Compound & Symmetry & Method & Result \\
\hline
LaFePtSn2 & I-4m2 & DFT-r2SCAN & calculated E$_g$ 0.00 eV \\
NaHNb$_2$O$_6$ & R3 & SevenNet-0 (machine-learned potential) & mean atomic volume 12.4 Å3/atom \\